{"formula": "ordered GeSe0.5S0.5", "sg": "R3m, no. 160", "xc": "r2SCAN+rVV10", "mean atomic volume [A^3/atom]": 22}
{"formula": "Se1 Zr3", "sg": "P4_2/n, no. 86", "case": "(1 1 0) surface plane", "xc": "r2SCAN", "E_surf [J/m2]": 1.4}
{"formula": "Sc3HfN", "sg": "P63/mmc", "xc": "r2SCAN", "max. atomic moment [μ_B]": 0.38, "saturation magnetic polarisation Js [T]": 0.00, "magnitude of the spin polarization at the Fermi level [%]": 0.00, "energy of the lowest non-ferromagnetic order relative to the ferromagnetic state [meV per magnetic atom]": -8}
{"formula": "C14 Cs3", "sg": "P-3m1, no. 164", "xc": "r2SCAN+rVV10", "magnetic moment per atom [μB per atom]": 0.0}
{"formula": "K1 Li1 Mg1 Si1 Te4", "sg": "I-4, no. 82", "xc": "HSE06", "calculated Eg (direct) [eV]": 2.14, "calculated band gap with SOC [eV]": 2.02, "theoretical density [g/cc]": 3.86, "energy above the lowest-energy combination of other phases [meV/atom]": 20}
{"formula": "Ag2 F2 S1 Se1 Sr2", "sg": "P4mm, no. 99", "xc": "r2SCAN+rVV10", "magnetic moment per atom [μB per atom]": 0.0}
{"formula": "O20 Si1 V7", "sg": "P-1, no. 2", "xc": "r2SCANh", "theoretical density [g/cc]": 3.02, "energy above the lowest-energy combination of other phases [meV/atom]": 85}
{"formula": "molybdenum digermanide", "sg": "C2/m, no. 12", "measured": "MoGe2 (β, MoSi2 type, I4/mmm): density 8.91 g/cm³ (X-ray)", "xc": "LDA", "theoretical density [g/cc]": 8.60, "energy above the lowest-energy combination of other phases [meV/atom]": 81, "DOS at EF [per eV per atom]": 0.33}